Simulation summary

We ran vdW-DF-C09 on rhombohedral ordered Hf$_{0.6}$Zr$_{0.4}$N (R-3m, #166) and found that its average DOS within approximately ±0.2 eV of the Fermi level is 0.320 states/eV per atom. We ran revPBE on MnRhNiSn (F-43m) (+3% biaxial strain in the (111) plane) and found that its average DOS within approximately ±0.2 eV of the Fermi level is 0.761 states/eV per atom, its mean Fermi speed is 4.079 10⁵ m/s, its spin polarization near the Fermi level is -34.02 % and its maximum site-projected spin moment is 3.698 μ_B.